## the reaction Rh(EtCp)(cod)(g) + 15 O2(g) → Rh(s) + 15 CO2(g) + 21/2 H2(g), cod: 1,5-cyclooctadiene
optB88-vdW//rev-vdW-DF2 results
remark: this method missed its lab check, putting depositions too far uphill
E_elec(products) − E_elec(reactants): -58.46 eV
Gibbs reaction energy at 200 °C, all gases at 1 bar each: -65.35 eV
Gibbs reaction energy at 300 °C, all gases at 1 bar each: -66.46 eV
Gibbs reaction energy at 400 °C, all gases at 1 bar each: -67.61 eV

## reaction Ru(MeCp)2(g) + 17/2 CH3OH(g) → Ru(s) + 17/2 CO(g) + 12 CH4(g)
r²SCAN+rVV10//rev-vdW-DF2 results
remark: this method missed its lab check, putting depositions too far uphill
E_elec(products) − E_elec(reactants): 0.79 eV
Gibbs reaction energy at 200 °C, all gases at 1 bar each: -7.75 eV
Gibbs reaction energy at 300 °C, all gases at 1 bar each: -9.27 eV
Gibbs reaction energy at 400 °C, all gases at 1 bar each: -10.78 eV

## reaction MoOF4(g) + 2 H2O(g) → Mo(s) + 3/2 O2(g) + 4 HF(g)
RPBE//rev-vdW-DF2 results
remark: this method missed its lab check, putting depositions too far uphill
E_elec(products) − E_elec(reactants): 8.35 eV
Gibbs reaction energy at 200 °C, all gases at 1 bar each: 6.62 eV
Gibbs reaction energy at 300 °C, all gases at 1 bar each: 6.29 eV
Gibbs reaction energy at 400 °C, all gases at 1 bar each: 5.96 eV

## reaction 3 Ir(acac)3(g) + 5 SiH3N(CH3)2(g) → Ir3Si5(s) + 9 CH3CHCH2(g) + 9 CH2CO(g) + 1/4 C2H4(g) + 9/2 CO2(g) + 5 HCN(g) + 15 H2(g), acac: acetylacetonate
RPBE//rev-vdW-DF2 results
remark: this method missed its lab check, putting depositions too far uphill
E_elec(products) − E_elec(reactants): 12.46 eV
Gibbs reaction energy at 200 °C, all gases at 1 bar each: -16.37 eV
Gibbs reaction energy at 300 °C, all gases at 1 bar each: -21.54 eV
Gibbs reaction energy at 400 °C, all gases at 1 bar each: -26.70 eV

## reaction Ni(iPr-dad)2(g) + 2 SiH4(g) → NiSi2(s) + iPr-dad(g) + CH3CHCH2(g) + CH2CCH2(g) + 2 HCN(g) + 6 H2(g), iPr-dad: 1,4-diisopropyl-1,4-diazabutadiene
r²SCAN+rVV10//rev-vdW-DF2 results
remark: this method missed its lab check, putting depositions too far uphill
E_elec(products) − E_elec(reactants): 5.63 eV
Gibbs reaction energy at 200 °C, all gases at 1 bar each: -0.96 eV
Gibbs reaction energy at 300 °C, all gases at 1 bar each: -2.14 eV
Gibbs reaction energy at 400 °C, all gases at 1 bar each: -3.32 eV

## the reaction Ni(PF3)4(g) + AlH3(N(CH3)3)(g) → NiAl(s) + N(CH3)3(g) + 4 PF3(g) + 3/2 H2(g)
rev-vdW-DF2 results
remark: this method missed its lab check, putting depositions too far uphill
E_elec(products) − E_elec(reactants): 0.61 eV
Gibbs reaction energy at 200 °C, all gases at 1 bar each: -2.79 eV
Gibbs reaction energy at 300 °C, all gases at 1 bar each: -3.43 eV
Gibbs reaction energy at 400 °C, all gases at 1 bar each: -4.06 eV

## reaction Ir(C2H4)2(acac)(g) + 3 NH3(g) → Ir(s) + 2 C2H4(g) + 3 HCN(g) + 2 CO(g) + 13/2 H2(g), acac: acetylacetonate
rev-vdW-DF2 results
remark: this method missed its lab check, putting depositions too far uphill
E_elec(products) − E_elec(reactants): 9.33 eV
Gibbs reaction energy at 200 °C, all gases at 1 bar each: 1.24 eV
Gibbs reaction energy at 300 °C, all gases at 1 bar each: -0.08 eV
Gibbs reaction energy at 400 °C, all gases at 1 bar each: -1.42 eV

## reaction Co(acac)2(g) + Al(C2H5)3(g) → CoAl(s) + 6 C2H4(g) + 4 CO(g) + 5/2 H2(g), acac: acetylacetonate
optB88-vdW//rev-vdW-DF2 results
remark: this method missed its lab check, putting depositions too far uphill
E_elec(products) − E_elec(reactants): 8.04 eV
Gibbs reaction energy at 200 °C, all gases at 1 bar each: -0.36 eV
Gibbs reaction energy at 300 °C, all gases at 1 bar each: -1.88 eV
Gibbs reaction energy at 400 °C, all gases at 1 bar each: -3.38 eV

## reaction Co(acac)2(g) + SiHCl3(g) + 2 H2(g) → CoSi(s) + 2 CH3CCH(g) + C2H4(g) + 2 CO(g) + 3 HCl(g) + 2 H2O(g), acac: acetylacetonate
r²SCAN+rVV10//rev-vdW-DF2 results
remark: this method missed its lab check, putting depositions too far uphill
E_elec(products) − E_elec(reactants): 8.34 eV
Gibbs reaction energy at 200 °C, all gases at 1 bar each: 3.32 eV
Gibbs reaction energy at 300 °C, all gases at 1 bar each: 2.34 eV
Gibbs reaction energy at 400 °C, all gases at 1 bar each: 1.38 eV

## reaction Co(Me-amd)2(g) + 4 SiH2I2(g) → CoSi2(s) + 2 CH3NC(CH3)NCH2(g) + 2 SiI4(g) + 5 H2(g), Me-amd: N,N'-dimethylacetamidinate
r²SCAN+rVV10//rev-vdW-DF2 results
remark: this method missed its lab check, putting depositions too far uphill
E_elec(products) − E_elec(reactants): 0.48 eV
Gibbs reaction energy at 200 °C, all gases at 1 bar each: -1.77 eV
Gibbs reaction energy at 300 °C, all gases at 1 bar each: -2.15 eV
Gibbs reaction energy at 400 °C, all gases at 1 bar each: -2.54 eV

## reaction Ti(CH3CH(CH3)O)4(g) + 6 Al(CH3)2Cl(g) → Al3Ti(s) + 3 Al(CH3)Cl2(g) + 4 CH3CHCH2(g) + 4 CO(g) + 8 H2(g) + 5 CH3(g)
r²SCAN+rVV10//rev-vdW-DF2 results
remark: this method missed its lab check, putting depositions too far uphill
E_elec(products) − E_elec(reactants): 23.85 eV
Gibbs reaction energy at 200 °C, all gases at 1 bar each: 10.78 eV
Gibbs reaction energy at 300 °C, all gases at 1 bar each: 8.56 eV
Gibbs reaction energy at 400 °C, all gases at 1 bar each: 6.34 eV